First-principles data

Calculations on YPtAs in P63mc with PBEsol yield an enthalpy of formation of -1.2 eV/atom.

Calculations on Ba2ThZrO6 in C2/m with HSE06 yield a computed bandgap of 5.4 eV.